At the r²SCAN level, tetragonal AlTi4Si7 (I-4m2) shows a V_zz(Al) of -0.59 ×10²¹ V/m², a (V_xx − V_yy)/V_zz at the Al site of 0.00, a magnitude of the Al quadrupole coupling constant of 2.09 MHz and a highest-frequency Al NQR line of 0.626 MHz.
According to r²SCAN, cubic Al2Pd6Ba3 (Im-3m) has a V_zz(Ba) of 16.1 ×10²¹ V/m², a (V_xx − V_yy)/V_zz at the Ba site of 0.00, a magnitude of the Ba quadrupole coupling constant of 92.2 MHz, a highest-frequency Ba NQR line of 46.1 MHz, a V_zz(Pd) of 12.2 ×10²¹ V/m² and a (V_xx − V_yy)/V_zz at the Pd site of 0.29.
At the r²SCAN level, monoclinic YRbSi2O6 (C2/c) shows a V_zz(Si) of -4.18 ×10²¹ V/m² and a (V_xx − V_yy)/V_zz at the Si site of 0.09.
At the r²SCAN level, rhombohedral SnGaRh4Sc2 (R-3m) shows a V_zz(Sc) of 0.19 ×10²¹ V/m², a (V_xx − V_yy)/V_zz at the Sc site of 0.00, a magnitude of the Sc quadrupole coupling constant of 1.04 MHz, a highest-frequency Sc NQR line of 0.222 MHz, a V_zz(Ga) of -1.17 ×10²¹ V/m² and a (V_xx − V_yy)/V_zz at the Ga site of 0.00.
According to r²SCAN+rVV10, monoclinic Ni3Ta2Cs3S8 (C2) has a V_zz(Ta) of 18.4 ×10²¹ V/m², a (V_xx − V_yy)/V_zz at the Ta site of 0.85, a magnitude of the Ta quadrupole coupling constant of 1409 MHz and a highest-frequency Ta NQR line of 278 MHz.
At the r²SCAN+U level, monoclinic CuAg3F6 (P2_1/c) shows a V_zz(Cu) of -20.8 ×10²¹ V/m², a (V_xx − V_yy)/V_zz at the Cu site of 0.47, a magnitude of the Cu quadrupole coupling constant of 111 MHz and a highest-frequency Cu NQR line of 57.4 MHz.
At the r²SCAN level, tetragonal Ga4Ti2Lu (I4/mmm) shows a V_zz(Lu) of 18.2 ×10²¹ V/m², a (V_xx − V_yy)/V_zz at the Lu site of 0.00, a magnitude of the Lu quadrupole coupling constant of 1532 MHz, a highest-frequency Lu NQR line of 328 MHz, a V_zz(Ti) of -2.60 ×10²¹ V/m² and a (V_xx − V_yy)/V_zz at the Ti site of 0.00.
According to r²SCAN, 2H delafossite AlAgO2 has a V_zz(Ag) of -17.1 ×10²¹ V/m², a (V_xx − V_yy)/V_zz at the Ag site of 0.00, a V_zz(Al) of 1.10 ×10²¹ V/m², a (V_xx − V_yy)/V_zz at the Al site of 0.00, a magnitude of the Al quadrupole coupling constant of 3.89 MHz and a highest-frequency Al NQR line of 1.17 MHz.